DFT results

| Crystal | Space group | System | Functional | WF [eV] |
|---|---|---|---|---|
| MgYPd<sub>4</sub>Sn<sub>2</sub> | R-3m, #166 | (10-10) face, 5.3 Å film | optPBE-vdW | 4.02 |
| TiTaZnC | - | slab model of the (11-20) surface, about 9 Å thick (on the ordered crystal's own axes) | BLYP | 3.05 |
| Co<sub>2</sub>Sn<sub>3</sub> | P6<sub>3</sub>/mmc, #194 | (0001) face, 12.6 Å film | HISS | 4.38 |
| Pt<sub>2</sub>Pd<sub>3</sub>Cu | P4/mmm, #123 | (110) face, 7.8 Å film | HSE06 hybrid DFT | 5.29 |